Task: estimate the LAK on r²SCAN geometries result for an H atom (of a hydroxyl; nearest O at 0.971 and 2.07 Å; its O has Zn at 2.08 Å (which has 4 O), In at 2.22 Å (6 O), In at 2.25 Å (6 O)) at interstitial H (charge +1; as a hydroxyl; nearest metals In at 2.7 Å, Zn at 2.8 Å, In at 2.8 Å, In at 3.1 Å and In at 3.1 Å) in amorphous InGaZnO4 (cooled at 270 K/ps) (remark: such values missed their lab check, which had only other elements; a learned potential made the glass; includes a lasting rearrangement of the glass).
Answer: ²H QCC (C_Q) 0.279 MHz and ηQ 0.01

Q: What does r²SCAN with HSE06 band edges give for N_F in CaF2 (Fm-3m)?
A: The lowest charge state that is stable is -2 e.

Task: estimate the r²SCAN+rVV10 result for the reaction Zr(HCOO)2* + HCOOH(g) → Zr(HCOO)3* + H* (on O) at a top Zr atom (originally bonded to 6 O) on pristine monoclinic ZrO2(-111) (cell area 1.33 nm²) (remark: not checked against measurements; a state may be metastable).
Answer: reaction energy of ligand uptake -1.75 eV

Q: What does r²SCAN+rVV10 give for Ba-substituted polar orthorhombic Hf0.5Zr0.5O2 with Ba on 3.12% of cation sites and 1.56% of the O sites vacant to compensate it (ε_biax = -3%, (001) film, one Zr16Hf15BaO63 SQS, monodomain, axes: 1 long, 3 along P (P = 0 in fluorite)) (remark: not checked against measurements)?
A: The stiffness tensor element c11 is 458 GPa, the stiffness tensor element c22 is 364 GPa, the stiffness tensor element c33 is 401 GPa, the stiffness tensor element c23 is 148 GPa, the stiffness tensor element c13 is 143 GPa and the stiffness tensor element c12 is 206 GPa.

Task: estimate the r²SCAN+rVV10 result for a gain peak (mostly the Si-H stretch of SiH3 bonded to Si) in the infrared difference spectrum (after less before, reacting groups only, field normal to the surface, 20 cm-1 line width) of the step Si2H6(g) → Si2H5* + H* (at the two atoms of one dimer (bare Si and bare Si)) on clean Si0.25Ge0.75(001)-2×1 (simulation cell of 2.5 nm²) (remark: the product may have lower forms).
Answer: harmonic frequency ω 1981 cm⁻¹

Q: What does HSE06-D3(BJ)//r²SCAN+rVV10 give for the etch step (*Ge)2SiCl2 + Cl(g) → (*Ge)SiCl3 + *Ge• (Cl• breaking the Si-Ge back bond, from the Si side; once the site has reacted with 1 Cl2; Ge in place of two of the site's Si neighbours) on Cl-terminated Si(100)-(2×1), one Cl per dimer atom (cell area 1.18 nm²) (remark: this method missed its lab check on barriers; includes the strain of a crowded layer; semilocal DFT tends to lower or remove radicals' barriers; the path was followed in a higher electronic state; the saddle may be that of another motion)?
A: The ΔE‡ relative to the adsorbed state is 0.05 eV and the transition-state energy relative to the final state, ETS − EFS is 2.43 eV.

Q: What does harmonic transition-state theory on r²SCAN+rVV10//rev-vdW-DF2 give for decomposition of surface-bound SiH3Cl to SiH2Cl* and H* on Ru/Si-terminated CsCl-type RuSi (110) (remark: the same calculation in rev-vdW-DF2 missed its lab check on barriers; it probably has a faster way to split)?
A: The lg(k_fwd/s⁻¹) at 200 °C is 9.4, the lg(k_fwd/s⁻¹) at 300 °C is 10.1, the lg(k_fwd/s⁻¹) at 400 °C is 10.7, the 300 °C reverse rate constant per site at unit coverages, log10(k/s⁻¹) is 9.9 and the log10 of the reactive sticking probability at 300 °C is 0.0.

Task: estimate the r²SCAN with a full core hole result for the mean spectrum of 8 random O atoms in amorphous phase of In-Ga-Zn-O with 2:2:1 cation stoichiometry (quenched structure 2, no defects, broadening of 1 eV, energy axis shifted so the ZnO peak matches experiment) (remark: not checked against measurements; a learned potential made the glass).
Answer: σ_peak (O K-edge absorption, 1st of 2 peaks) 0.89 Mb and O K-edge XAS intensity at the top of peak 2 of 2 (as a cross section) 0.83 Mb

Q: What does RPBE//rev-vdW-DF2 give for CCHCHCCHC(a) → CCHCHC(a) + CHC(a) on nitrogen-precovered rhodium (111) at 4.0 N nm⁻² (A = 1.01 nm²)?
A: The transition-state energy relative to the separately adsorbed products is 1.20 eV and the difference in gas-referenced transition-state energy between the covered and clean surfaces (covered − clean) is 0.85 eV.

Task: estimate the DD-PBE0 on HSE06 geometries result for V_Hf in o-HfO2 (Pca21) (charge -1, spin 1/2, about C1 symmetry, nucleus: Hf with 7 O at 2.06 to 2.39 Å, 3.23 Å from the atom with the most spin) (remark: the state is in doubt; the electron may be partly the host's own; the isotropic part lacks core polarization).
Answer: isotropic hyperfine coupling constant of ¹⁷⁷Hf -4.99 MHz and axial hyperfine constant b of hafnium-177 with A∥ = a + 2b -0.11 MHz

Q: What does PBEsol ΔSCF on HSE06 geometries give for an Al atom (bonded to 6 O at 1.82 to 2.28 Å; 3.7 Å into the amorphous Al2O3 from the interface) in a stack of Al2O3/Si(001) interface (remark: atoms' shifts narrowly missed their lab check; one small model of the interface; the frozen core made Al's shifts 12% off in test molecules)?
A: The Al 2p chemical shift from the average binding energy in the bulk-like region of the amorphous Al2O3 is 0.09 eV, the Al 2p BE shift due to initial-state effects, relative to the average BE inside the a-Al2O3 layer is 0.31 eV and the final-state (relaxation) component of the Al 2p chemical shift referenced to the mean peak position inside the amorphous Al2O3 is -0.22 eV.

Task: estimate the r²SCAN molecular dynamics result for one impact of a neutral 25 eV O atom on uncovered Cu(111) substrate (perpendicular incidence, nominal impact point 0.1 Å from the topmost Cu, incidence axis 0.10 Å from Cu in the top layer and 1.36 Å from Cu 2.1 Å below that layer, Ts = 0 K) (remark: not checked against measurements; one trajectory, not a mean).
Answer: kinetic energy of the scattered O 9.02 eV, percentage of initial kinetic energy retained by the reflected oxygen 36.1 %, angle of reflection θr of O relative to the normal 21 ° and O scattering angle on reflection (0 = undeflected) 159 °

Task: estimate the r²SCAN+rVV10 result for the band of the skeletal bend at N bonded to two C, Hf and Ru (mixed with the rock of CH3 bonded to N; the higher in wavenumber of 2 such; 2 modes per cell) at the reacting site after the step Hf(NMe2)4 → Hf(NMe2)3* + NMe2* on bare (0001)-oriented Ru (simulation cell of 1.0 nm²) (remark: not checked against measurements; the product may have lower forms).
Answer: infrared intensity per cell for polarization perpendicular to the surface 0.5 km/mol

Q: What does HSE06 ΔSCF on r²SCAN geometries give for Ru_Zn in ZnO (charge +2, atom: O with 1 Ru at 1.89 Å and 3 Zn at 2.05 to 2.11 Å, 1.9 Å from the defect) (remark: such values missed their lab check)?
A: The ΔBE(O 1s) vs. defect-free bulk is 1.72 eV.

Q: What does DFT-HSE06 give for Au on Ga's site in beta-Ga2O3 (C2/m) (octahedral Ga site, charge +2)?
A: The minimum principal value of the onsite force-constant tensor Φii of the gold atom is 45.1 eV/Å², the on-site force constant of Au along the intermediate principal axis is 53.7 eV/Å² and the on-site force constant of Au along the stiffest direction is 57.1 eV/Å².

Q: What does r²SCAN-D4/SMD//B3LYP-D4 give for the aqueous-phase F⁻ attack that cleaves the Si–N bond of the SiN_x model cluster Si(NHSiH3)2(NH2)-NH2 (3 additional explicit water molecules, 1 M etchant, associative mechanism) (remark: this method missed its lab check)?
A: The reactant-complex free energy at 25 °C, referenced to the free reactants is 19.6 kJ mol⁻¹, the first transition-state free energy referenced to the reactants at infinite separation (silicon–fluorine bond formation, 25 °C) is 50.2 kJ mol⁻¹, the ΔG of the first intermediate (adduct) vs. separated reactants at 25 °C is 35.4 kJ mol⁻¹, the relative Gibbs energy of the adduct INT2 (25 °C, separated reactants as zero) is 20.9 kJ mol⁻¹, the ΔG(TS3, Si–N cleavage) vs. separated reactants at 25 °C is 51.2 kJ mol⁻¹ and the Gibbs free energy change from the separated reactants to the product complex at 25 °C is -11.0 kJ mol⁻¹.

Task: estimate the DD-RSH-CAM result for interstitial Cu in WO3 (P21/c) (remark: a further charge may be stable; a lower state may be missing; this method missed its lab check).
Answer: max. stable charge state q 3 e and lowest charge state that is stable 0.00 e

Task: estimate the HSE06 on r²SCAN geometries result for a Zn atom (bonded to 4 O; 3.27 Å from the defect) at interstitial H (charge -1; as H on metal; nearest metals Zn at 1.5 Å, Zn at 1.9 Å, Zn at 2.3 Å, In at 2.7 Å and Zn at 3.3 Å) in amorphous phase of In-Ga-Zn-O with 2:1:2 cation stoichiometry (remark: such values missed their lab check; a learned potential made the glass; usually not the lowest form at this charge; includes a lasting rearrangement of the glass).
Answer: electric quadrupole interaction constant C_Q(⁶⁷Zn) 17.3 MHz

Task: estimate the PBEsol ΔSCF on HSE06 geometries result for a Hf atom (bonded to 5 O at 1.96 to 2.31 Å and 1 Hf at 3.63 Å; 2.1 Å from the defect's centre; 0.9 Å into the amorphous HfO2 from the interface) at an O vacancy (charge 0; 2.7 Å into the amorphous HfO2 from the interface) in a stack of amorphous SiO2 capped with amorphous HfO2 (remark: atoms' shifts narrowly missed their lab check; one small model of the interface; the frozen core made Hf's shifts 21% too large in test molecules).
Answer: Hf 4f binding energy shift relative to the average inside the defect-free amorphous HfO2 -0.64 eV, initial-state component of the Hf 4f binding-energy shift, referenced to the average peak position inside the pristine a-HfO2 -0.35 eV and final-state contribution to the Hf 4f core-level shift relative to the mean line inside defect-free amorphous HfO2 -0.29 eV

Task: estimate the DFT-r2SCAN result for As_O in tetragonal perovskite BaTiO3 (lattice site of multiplicity 1 and Wyckoff letter b, bonded to 2 Ti, bond lengths averaging 2.05 Å) (remark: the perfect host is probably unstable at 0 K; the spin is unsure).
Answer: unpaired electron count at charge +5 0.0, unpaired electron count at charge +3 0.0, unpaired electron count at charge 0 1, unpaired electron count at charge -1 0.0 and local magnetic moment on the As atom in charge state 0, within its PAW sphere 0.38 Bohr magnetons

Q: What does rev-vdW-DF2 give for the reaction SiBr3CH3* → SiBr2CH3* + Br* on Si-terminated tetragonal MoSi2(112) (remark: not checked against measurements)?
A: The ΔE of reaction with adsorbates at infinite separation is -1.41 eV.

Task: estimate the ωB97M-V//ωB97X-D3(BJ) result for the gas-phase dissociative electron attachment e⁻ + InMeBr2 → InMeBr⁻ + Br (remark: not checked against measurements).
Answer: thermodynamic energy threshold E_thr at 0 K 1.21 eV

Task: estimate the PBEsol on r²SCAN+rVV10 geometries result for a vacancy–impurity pair (Al vacancy, O on the N site) at the 180° (10-10) domain wall in wurtzite-phase AlN (zigzag inversion domain wall IDB*, charge -2, defect on sites (0.333, 0.667, 0) and (-0.333, 0.333, 0) of the non-polar prototype cell, one defect in every 93 Å² of wall plane, wall held planar throughout its motion) (remark: not checked against measurements; uncorrected for its images' field, which can attract the wall).
Answer: Ea for domain-wall motion past the defect (overall, easy direction) 3.510 eV and overall DW propagation barrier across the defect site (harder direction) 3.702 eV

Q: What does ωB97M-V//r²SCAN+rVV10 give for the reaction N-[C2H6ClSi]* + Hf(NMe2)4 → N-Hf(NMe2)3* + [C2H6ClSi]NMe2 (Hf(NMe2)4 = tetrakis(dimethylamido)hafnium) at a full inhibitor layer of dichlorodimethylsilane (bound by SiMe2Cl2 + H* → SiC2H6Cl* + HCl; 2.6 per nm²), less one molecule per cell, on a-Si3N4 with 4.3 NH2/nm² and 4.3 NH/nm² (supercell area of 1.16 nm²) (remark: not checked against measurements; a higher saddle may lie on the way; an unconfirmed saddle; its edge-sharing tetrahedra may be unusually reactive; one patch of a glass that a learned potential made; the slab has a lower form)?
A: The ETS − E(separated reactants) is 1.82 eV and the ΔE‡ (from the adsorbed state) is 2.84 eV.

Task: estimate the r²SCAN with semicore states result for a Zn atom (bonded to 4 O at 1.87 to 2.09 Å) in gallium zinc oxide (amorphous, 1 Ga per 2 Zn) (quenched structure 1, no defects) (remark: such values missed their lab check; a learned potential made the glass).
Answer: electric quadrupole interaction constant C_Q(⁶⁷Zn) -26.0 MHz

Task: estimate the DD-RSH-CAM result for B_Al in α-AlF3.
Answer: max. stable charge state q 2 e and lowest charge state that is stable -2 e

Task: estimate the HSE06-D3(BJ)//r²SCAN+rVV10 result for the reaction H* + H* → H2(g) (recombinative desorption) at the two atoms of one dimer (Si-H and Ge-H) on otherwise clean pseudomorphic Si0.75Ge0.25(001)-2×1 on Si (−1.0% in-plane strain) (surface supercell of 2.36 nm²) (remark: r2SCAN+rVV10 missed its lab check on barriers; a higher saddle may lie on the way; one random arrangement of the alloy; other bonds change too; the surface rearranged as it relaxed).
Answer: forward reaction barrier, Ea,fwd 2.01 eV and reverse barrier from the adsorbed products 0.56 eV

Q: What does DFT-r2SCAN give for a free-standing (110) slab, 1.48 nm thick, of IrAl (Pm-3m) (7-atomic-layer film with current flowing along [001] at 300 K) (remark: not checked against measurements)?
A: The ballistic conductance per unit width is 11.3 G₀/nm, the Sharvin conductance per unit cross section GSh/A is 0.589 ×10¹⁵ S/m², the ballistic conductance per unit area normalised by its bulk value is 1.83 and the relative conductivity σ/σ_bulk (constant-τ approximation, same τ for both) is 1.67.

Task: estimate the r²SCAN+rVV10 result for an N atom (bonded to 2 H and C, and to Al of the surface) of intact adsorbed aniline on a-Al2O3 (7.2 F/nm²) (adsorbed at an areal density of 0.90/nm²) (remark: one small patch, and a learned potential made the glass; the surface is metastable, as it has a lower form; a bond of the surface opens).
Answer: d_N-H 1.02 angstrom, d_N-C 1.45 angstrom, adsorbate–surface N–Al bond length 2.03 angstrom and z coordinate relative to the highest non-hydrogen atom of the slab without adsorbate 0.2 angstrom

Q: What does r²SCAN+rVV10 give for the reaction [C5H9O2]* + MoO2Cl2 → Cl* + [C5H9O2]MoO2Cl at a full inhibitor layer of pivalic acid (bound by tBuCOOH + OH* → C5H9O2* + H2O; 2.8 per nm²) on amorphous SiO2 with 4.1 OH per 100 Å² of surface (supercell area of 1.45 nm²) (remark: one patch of a glass that a learned potential made; the slab has a lower form)?
A: The Bader charge of the reacting Si atom at the transition state is 3.28 e, the Bader charge of the reacting O atom at the transition state is -1.28 e, the Bader charge of the reacting Mo atom at the transition state is 2.63 e and the Bader charge of the reacting Cl atom at the transition state is -0.70 e.

Q: What does CCSD(T)//ωB97X-D3(BJ) give for the gas-phase dissociative ionization e⁻ + SnMe2F2 → SnMe2F + F⁺ + 2 e⁻ (remark: not checked against measurements)?
A: The thermodynamic energy threshold E_thr at 0 K is 22.61 eV.

Q: What does CCSD(T)//ωB97X-D3(BJ) give for electron-impact ion-pair formation from gas-phase PbOCl2 giving rearranged PbOCl⁺ and Cl⁻ (remark: not checked against measurements)?
A: The thermodynamic energy threshold E_thr at 0 K is 6.52 eV.